Simulation summary

We ran HSE06@PBE on O8 Si1 Sn3 in Cmmm (+3% [001] uniaxial strain, lateral dimensions fixed) and found that its calculated smallest direct gap is 2.296 eV.
When As1 Ge2 Sb1 Te5 in P3m1 (ε_biax = -0.5% in the (0001) plane) is calculated with PBE0@PBE (remark: doubtful: the step to a band edge, which was taken from another method's bands, may not hold here), the calculated smallest direct gap is 0.974 eV.
When GaTiTaO6 in P42nm (at 5 GPa) is calculated with GGA-PBEsol, the calculated smallest direct gap is 1.756 eV.
We ran HSE06 on BaSc2TiO6 in R32 and found that its calculated smallest direct gap is 3.476 eV.